First-principles data

Hg₄STe₃ (space group No. 12) | MACE-MPA-0 (machine-learned potential) | heat of formation -0.02 eV/atom
LiVS₃ (space group No. 8) | optB88-vdW | heat of formation -1.13 eV/atom
BaMgCu2Al2 (space group P-3m1) | r2SCAN-L | computed electronic band gap 0.00 eV
MgTiN₂ (space group No. 166), under 4.5 GPa | B3PW91 | volume per atom 9.5 Å3/atom